First-principles data

GGA-PBEsol gives MnFe2Si3 (manganese iron silicide) (#65) a density of states within about 0.2 eV of the Fermi level of 0.593 states/eV per atom, a spin polarisation near the Fermi level of -47.84 %, a shear modulus (Hill average) of 108.7 GPa, a Young's modulus (Hill average) of 273.7 GPa, a largest spin moment on one atom of 1.512 μB and a Poisson's ratio (Hill average) of 0.259.
vdW-DF-cx predicts that the Mo-Cu compound MoCu (#38) (at the lattice parameters of MoAg) has a density of states within about 0.2 eV of the Fermi level of 0.757 states/eV per atom.
HSE06 predicts that the Ca-Cd-Bi compound CaCdBi (#139) has a density of states within about 0.2 eV of the Fermi level of 0.198 states/eV per atom, a shear modulus (Hill average) of 16.72 GPa, a Young's modulus (Hill average) of 44.18 GPa, an elastic constant C11 of 78.57 GPa, an elastic constant C12 of 34.90 GPa and an elastic constant C13 of 17.13 GPa.
HSE06 predicts that the Sc-La compound ScLa (#187) has a density of states within about 0.2 eV of the Fermi level of 1.331 states/eV per atom and a mean Fermi velocity of 2.727 10⁵ m/s.
HSE06 predicts that beta-molybdenum monoboride (#63) (-0.5% (010) biaxial strain) has a density of states within about 0.2 eV of the Fermi level of 0.343 states/eV per atom, a mean Fermi velocity of 7.478 10⁵ m/s, an energy relative to the unstrained cell of 0.986 meV/atom and a mean in-plane stress, positive in tension of -3.109 GPa.
AM05 predicts that Ga5N2P2Sb (#160) (remark: doubtful) has a density of states within about 0.2 eV of the Fermi level of 0.173 states/eV per atom.
r²SCAN gives the Hf-Ti-Pd compound HfTiPd (#129) (at the lattice parameters of HfTiCu) a density of states within about 0.2 eV of the Fermi level of 0.747 states/eV per atom.
r²SCAN gives zirconium digermanide (#180) a density of states within about 0.2 eV of the Fermi level of 0.388 states/eV per atom.
r²SCAN gives the Pd-In-Sn compound Pd2InSn (#123) a density of states within about 0.2 eV of the Fermi level of 0.300 states/eV per atom, a Drude plasma energy (mean over directions) of 6.653 eV, a Drude plasma energy (in the basal plane) of 6.906 eV, a Drude plasma energy (along c) of 6.114 eV, a resistivity times mean free path, ρλ (mean over directions) of 11.36 10⁻¹⁶ Ω m² and a resistivity times mean free path, ρλ (in the basal plane) of 10.72 10⁻¹⁶ Ω m².
GGA-PBEsol gives the Y-Co-Al compound YCoAl2 (#63) (uniaxial ε_[100] = +1.5%, ε_⊥ = 0) a density of states within about 0.2 eV of the Fermi level of 0.768 states/eV per atom, an energy relative to the unstrained cell of 2.021 meV/atom and a uniaxial stress, positive in tension of 2.491 GPa.
LDA predicts that Cs2Nb2TeSSe4 (P1) has a density of states within about 0.2 eV of the Fermi level of 0.299 states/eV per atom.
HSE12s predicts that TaNb2N3 (Amm2) has a density of states within about 0.2 eV of the Fermi level of 0.026 states/eV per atom.
GGA-PBEsol gives the Sr-Zr-Ag-Zn compound SrZrAg2Zn2 (#164) a density of states within about 0.2 eV of the Fermi level of 0.671 states/eV per atom, a shear modulus (Hill average) of 22.97 GPa, a Young's modulus (Hill average) of 61.45 GPa, an elastic constant C11 of 134.3 GPa, an elastic constant C12 of 69.78 GPa and an elastic constant C13 of 28.56 GPa.
AM05 gives the Zr-Cu-Ag compound ZrCuAg (#107) a density of states within about 0.2 eV of the Fermi level of 0.529 states/eV per atom and a mean Fermi velocity of 2.793 10⁵ m/s.
GGA-PBEsol gives C2Hf3N2Nb (#65) a density of states within about 0.2 eV of the Fermi level of 0.295 states/eV per atom, a shear modulus (Hill average) of 195.0 GPa, a Young's modulus (Hill average) of 474.5 GPa, a Poisson's ratio (Hill average) of 0.217, a longitudinal speed of sound in a polycrystal of 6.639 km/s and a transverse speed of sound in a polycrystal of 3.992 km/s.
r²SCAN predicts that YZnSi (yttrium zinc silicide) (#109) (at the lattice parameters of LaZnSi) has a density of states within about 0.2 eV of the Fermi level of 0.406 states/eV per atom, a Drude plasma energy (mean over directions) of 3.918 eV, a Drude plasma energy (in the basal plane) of 3.962 eV, a Drude plasma energy (along c) of 3.828 eV, a resistivity times mean free path, ρλ (mean over directions) of 18.67 10⁻¹⁶ Ω m² and a resistivity times mean free path, ρλ (in the basal plane) of 18.31 10⁻¹⁶ Ω m².
GGA-PBEsol predicts that AuNiTe2 (gold nickel telluride) (#166) has a density of states within about 0.2 eV of the Fermi level of 0.619 states/eV per atom, a mean Fermi velocity of 6.917 10⁵ m/s, a shear modulus (Hill average) of 20.01 GPa, a Young's modulus (Hill average) of 56.24 GPa, an elastic constant C11 of 128.5 GPa and an elastic constant C12 of 69.29 GPa.
r²SCAN gives the Sr-Ag-Sn compound SrAg2Sn3 (#191) a density of states within about 0.2 eV of the Fermi level of 0.394 states/eV per atom, a shear modulus (Hill average) of 8.55 GPa, a Young's modulus (Hill average) of 24.37 GPa, an elastic constant C11 of 59.24 GPa, an elastic constant C12 of 49.89 GPa and an elastic constant C13 of 40.53 GPa.
HSE06 predicts that Nb3Cr (Immm) has a density of states within about 0.2 eV of the Fermi level of 0.693 states/eV per atom and a mean Fermi velocity of 4.712 10⁵ m/s.
vdW-DF3-opt2 gives the V-Ir compound VIr3 (#194) a density of states within about 0.2 eV of the Fermi level of 0.410 states/eV per atom.
GGA-PBEsol gives CHfN2Zr2 (#44) a density of states within about 0.2 eV of the Fermi level of 0.279 states/eV per atom, a shear modulus (Hill average) of 177.1 GPa, a Young's modulus (Hill average) of 433.7 GPa, a Drude plasma energy (mean over directions) of 6.943 eV, a resistivity times mean free path, ρλ (mean over directions) of 9.224 10⁻¹⁶ Ω m² and a Poisson's ratio (Hill average) of 0.225.
HISS gives chromium monogermanide (#198) (+1.5% (001) biaxial strain) a density of states within about 0.2 eV of the Fermi level of 0.370 states/eV per atom, a spin polarisation near the Fermi level of -7.38 % and a largest spin moment on one atom of 3.930 μB.
HSE06 predicts that Sr2Au2ZnSi5 (strontium gold zinc silicide) (#38) (+0.5% axial strain in the [100] direction) has a density of states within about 0.2 eV of the Fermi level of 0.319 states/eV per atom.
WC predicts that Sc3ZrN4 (scandium zirconium nitride) (#65) has a density of states within about 0.2 eV of the Fermi level of 0.150 states/eV per atom.